With PBE, we obtain for a neutral N vacancy (V_N) (site 3 of 6) in GaAl2N3 (P3m1, No. 156) (48-atom supercell, referenced to the pure elements) a defect formation enthalpy ΔH_f of 3.63 eV.

With PBE, we obtain for the (100) surface of La4N2Se3 (Pnnm) (14.4 Å film) an EA of 2.69 eV.